1. rhombohedral Cd₂Al₃CrS₈ (space group R3̄m, #166): PBE electron effective mass m* 0.64 mₑ
2. rhombohedral Cd₂TiSnO₆ (space group R3, #146): BLYP electron effective mass m* 0.31 mₑ
3. tetragonal Ba₂ZrHfO₆ (space group P4/mmm, #123): r2SCAN electron effective mass m* 0.51 mₑ
4. monoclinic ThS₃ (space group P2₁/m, #11): mBJ electron effective mass m* 1.15 mₑ
5. rhombohedral LuGaAl₂O₆ (space group R3, #146): PBEsol electron effective mass m* 0.37 mₑ
6. rhombohedral InTe (space group R3m, #160), free-standing 2D crystal, 1 monolayer: PBE+D3 (remark: doubtful) electron effective mass m* 0.15 mₑ
7. monoclinic Mo₂S₃Te (space group Cm, #8), free-standing 2D crystal, 2-layer stack: PBE+D3(BJ) electron effective mass m* 0.93 mₑ
8. trigonal Hf₃SeS₅ (space group P31m, #157): PBE electron effective mass m* 0.54 mₑ
9. monoclinic InGaSeTe (space group Cm, #8): r2SCAN+D3(BJ)-ATM+SOC electron effective mass m* 0.14 mₑ
10. orthorhombic CsRbAs₂O₄ (space group Pmc2₁, #26): PBE+D3(BJ) electron effective mass m* 0.84 mₑ
11. MoSeTe (space group Cm): PBE+D3(BJ) (remark: doubtful) electron effective mass m* 0.54 mₑ
12. tetragonal Ba₃SrF₄I₄ (space group I4mm, #107): PBEsol electron effective mass m* 0.58 mₑ